Calculated properties

## YGa3Te4 (#97)
DFT-r2SCAN results
formation energy: -0.50 eV per atom